Calculated properties

| crystal | space group | theory | result |
|---|---|---|---|
| ScZrInAl | P4mm, No. 99 | r²SCAN | volume-normalized absorption cross section of a small nanosphere in water (400–700 nm) 15 μm²/μm³; volume-normalized absorption cross section of a small nanosphere in water (700–1350 nm) 6.2 μm²/μm³ |
| Na2MnTe3 | C2/m, No. 12 | r2SCAN+rVV10 | net spin moment 0.50 μ_B/atom |
| LaZrPt | P4/nmm | r²SCAN | real dielectric function ε_1(633 nm) 0.56; ε″(633 nm) 20 |
| CrV3Sb2(PO4)6 | P1, No. 1 | r2SCAN+U | volume per atom 13.0 Å3/atom |